Cd4SSeTe2 (I-42m, No. 121) by HSE12+SOC => calculated energy band gap 1.36 eV
GeSe (I4/m, No. 87) by revTPSS (remark: doubtful: it includes the strain energy of another functional's geometry) => formation energy -0.17 eV atom⁻¹; vs measured: GeSe (Pnma): formation enthalpy = -50.3 kJ/mol, or -0.261 eV/atom (298.15 K, fluorine combustion calorimetry)
K2NaLiZn2Se4 (C222, No. 21) by GGA-PBEsol => Debye temperature Θ_D from the average sound velocity 202.4 K
CuIn2PSe2 (I-4m2) by vdW-DF3-opt1 => volume per atom 24.8 Å³ per atom